Calculated properties

| formula | system | method | Si(central)–N(leaving) bond length [angstrom] | magnitude of the imaginary wavenumber [cm^-1] | internuclear distance of the nascent Si–O bond [angstrom] | angle between the forming bond and the leaving-group bond [deg] |
|---|---|---|---|---|---|---|
| the first transition state in the aqueous cleavage of the Si-N bond of SiF3-NHBH2 (a cluster model of SiBN) by acid hydrolysis with H3O⁺ | 3 further explicit waters, etchant at 1 mol/L, associative path; at this point: Si-O forms | B3LYP-D4/C-PCM | 1.711 | 127 | 2.247 | 83 |